Calculated properties

DFT-HSE06 gives a Mg substitutional on Ti (Mg_Ti) in rutile (titania) (spin magnetic moments of 0 and 1 μB in charge states 0 and -1, respectively, metastable in charge state -1) (remark: the same atoms are lower as another defect; one charge is never the lowest (negative U); depends on the cell's size; such energies were too low in their lab check) a vertical photoionization energy (electron release from charge -1) of 1.37 eV.
binary-encounter-Bethe (BEB) theory on G0W0 levels//ωB97X-D3(BJ) gives gaseous TiCl2Br2 (name: dibromodichlorotitanium) (remark: not checked against measurements) a peak total electron-impact ionization cross section of 18.2 Å² and an electron energy at the peak of the ionization cross section of 66 eV.
harmonic transition-state theory on RPBE//rev-vdW-DF2 predicts that cyclo[C(CH2CH3)CH2CH2CHCH]* splitting into EtCpH* and H* on (100)-oriented Ir (EtCpH: 1-ethylcyclopentadiene) has a log10 of the forward rate constant in s⁻¹ (200 °C) of 11.8, a log10 of the forward rate constant in s⁻¹ (300 °C) of 12.0, a log10 of the forward rate constant in s⁻¹ (400 °C) of 12.2 and a log10 of the backward rate constant in s⁻¹ (300 °C, per site at unit coverages) of 4.9.
optB88-vdW on rev-vdW-DF2 geometries predicts that an ordered monolayer of the amine C18H39N (R-NH2 → RNH2*, R = octadecyl) on clean RuO2(110) (2.55 molecules/nm², 1 per cell) (remark: this kind of calculation missed its lab check; r2SCAN+rVV10's magnetism here may be an artefact; such changes were mostly too negative; noisy by about 0.05 eV; without spin, though the layer may be magnetic) has a change in work function on coating of -1.79 eV.
DFT-r2SCAN predicts that an O atom (bonded to 2 Ga and 1 Zn; to 1 In, 2 Ga and 1 Zn without the defect; 3.51 Å from the defect) at interstitial H (charge -1; as a hydroxyl; nearest metals Ga at 2.5 Å, Zn at 2.5 Å, Ga at 2.5 Å, Ga at 2.5 Å and Ga at 2.7 Å) in amorphous In-Ga-Zn-O (In:Ga:Zn = 1:4:1) (remark: not checked against measurements; a learned potential made the glass; metals trap two of the electrons, and in HSE06 such forms are almost never as stable as charge +1; includes a lasting rearrangement of the glass; without the cell's charged background, about 0.2 eV higher per unit of positive charge; with the core hole its sign may differ) has an initial-state O 1s binding-energy shift (relative to its element's mean in the defect-free film) of -0.52 eV and an initial-state O 1s binding-energy shift (relative to the same atom without the defect) of -0.74 eV.
DFT-r2SCAN gives the recoil ejection of OH from the surface of trimethylsilylated α-cristobalite SiO2(101) (2.4 OSiMe3/nm², 2.4 OH/nm²) (recoil group: whole OH, direction: outward normal, surface attachment: 1 O-Si bond, depth of group's O below highest atom: 4.38 Å, cell: 1.63 nm², temperature: 0 K) (remark: not checked against measurements) a frozen-atom removal energy (to take neutral OH far away with every atom frozen) of 6.01 eV.
DFT-HSE06 gives a pair made of a La substitutional on Hf and a vacant O site (La_Hf–Va_O) in hafnon (hafnium orthosilicate) (charge 0, spin 1/2, about Cs symmetry, nucleus: O with 1 Si at 1.61 Å and 2 Hf at 2.21 to 2.25 Å, 1.61 Å from the atom with the most spin) (remark: this charge is never the stable one) an isotropic ¹⁷O hyperfine coupling a of -57.8 MHz, an axial ¹⁷O hyperfine coupling b (A∥ = a + 2b) of -14.2 MHz, a quadrupole coupling eQVzz/h of ¹⁷O of 3.64 MHz, a field-gradient asymmetry η of 0.80, a net spin on the atom (in its Voronoi cell) of 0.088 electrons and a net s spin on the atom (in its PAW sphere) of 0.007 electrons.
DFT-r2SCAN predicts that an O atom (bonded to 1 Ga and 3 Zn; 2.89 Å from the defect) at an O vacancy with one H 2.3 Å away (charge -1; as H on metal; the missing O was bonded to 1 Ga and 3 Zn; the metals nearest to the vacant site are Zn at 1.3 Å, Ga at 1.5 Å, Zn at 2.0 Å, Zn at 2.4 Å and Zn at 3.5 Å) in amorphous gallium-zinc oxide (1:5 Ga:Zn) (remark: not checked against measurements; a learned potential made the glass; metals trap two of the electrons, and in HSE06 such forms are almost never as stable as charge +1; without the cell's charged background, about 0.2 eV higher per unit of positive charge; with the core hole its sign may differ) has an initial-state O 1s binding-energy shift (relative to its element's mean in the defect-free film) of -0.49 eV and an initial-state O 1s binding-energy shift (relative to the same atom without the defect) of -0.21 eV.
r2SCAN molecular dynamics predicts that the recoil ejection of F from the surface of (001) face of monoclinic HfO2, reconstructed while bare and then modified by replacing O with 2 F at 5.7 per nm² (fluorine at the very top of the slab, attached through 1 F–Hf bond, recoiling perpendicularly outward, 0 K, 1.06 nm² cell) (remark: not checked against measurements) has an outward kinetic energy left to the F once it has escaped (estimated after a recoil of 8.458 eV) of 0.60 eV and an outward kinetic energy left to the F once it has escaped (estimated after a recoil of 10.51 eV) of 2.60 eV.
r2SCAN ΔSCF gives a Ga atom (with a share of the trapped electrons; neighbours O at 1.96, 2.00, 2.03 and 2.22 Å; nearest metal Ga at 2.48 Å; 1.63 Å from the defect) at an O vacancy holding one H (charge -1; as H on metal; the missing O was bonded to 1 In, 2 Ga and 1 Zn; nearest metals Ga at 1.6 Å, Ga at 1.6 Å, Zn at 2.1 Å, In at 2.1 Å and In at 3.7 Å) in amorphous In-Ga-Zn-O (In:Ga:Zn = 2:1:1) (remark: not checked against measurements; a learned potential made the glass; it may ionize in a larger cell; metals trap two of the electrons, and in HSE06 such forms are almost never as stable as charge +1; without the cell's charged background, about 0.2 eV higher per unit of positive charge) a core-level Ga 2p binding-energy shift (relative to its element's mean in the defect-free film) of -0.18 eV.
HSE06 on r2SCAN geometries gives a Ga atom (bonded to 4 O; 3.50 Å from the defect) at an O vacancy holding one H (charge +1; as H on metal; the missing O was bonded to 1 In and 2 Ga; nearest metals Ga at 1.6 Å, In at 2.5 Å, Ga at 2.8 Å, Ga at 2.8 Å and In at 3.2 Å) in amorphous In-Ga-Zn oxide (In:Ga:Zn = 2:3:1) (remark: such values missed their lab check; a learned potential made the glass; includes a lasting rearrangement of the glass; the sign means little, as η is near 1) a quadrupole coupling C_Q of ⁷¹Ga of 9.1 MHz.
DFT-r2SCAN gives an O atom (neighbours Zn at 1.95 Å (which has 4 O), In at 2.11 Å (5 O), In at 2.15 Å (6 O), In at 2.20 Å (6 O); 2.27 Å from the defect) at an O vacancy with one H 3.9 Å away (charge +1; as H on metal; the missing O was bonded to 1 In and 3 Zn; the metals nearest to the vacant site are Zn at 2.0 Å, Zn at 2.1 Å, Zn at 2.4 Å, In at 2.5 Å and In at 3.0 Å) in amorphous In-Ga-Zn-O (In:Ga:Zn = 3:1:1) (remark: not checked against measurements; a learned potential made the glass; without the cell's charged background, about 0.2 eV higher per unit of positive charge; with the core hole its sign may differ) an initial-state O 1s binding-energy shift (relative to its element's mean in the defect-free film) of 0.48 eV and an initial-state O 1s binding-energy shift (relative to the same atom without the defect) of 0.89 eV.